Simulation summary

| compound | space group | case | method | remark | result |
|---|---|---|---|---|---|
| FeTaSe<sub>4</sub> | No. 8 | nanosheet, 4 layers | PBE+D3(BJ) | doubtful | work function 4.71 eV |
| Ge<sub>3</sub>Si<sub>2</sub>C | No. 44 | - | PET-MAD-S 1.6 (machine-learned potential) | without LO-TO splitting | top optical phonon 761 cm⁻¹ |
| MgMnMo<sub>2</sub>N<sub>4</sub> | No. 164 | - | hybrid DFT (HSE06) | - | largest spin moment on one atom 4.149 μB |
| Sn<sub>2</sub>Si<sub>4</sub>C<sub>5</sub>Ge | No. 156 | neutral H interstitial defect, 36-atom cell, from the pure elements | DFT (r2SCAN) | - | defect formation energy 0.65 eV |